{"compound": "NaZnBiSb", "space_group": "I4/mmm", "method": "PET-OMat-S (machine-learned potential)", "bulk modulus B [GPa]": 23}
{"compound": "Rb3NiH6", "space_group": "Fm-3m", "method": "GGA-PBEsol", "bulk modulus B [GPa]": 21}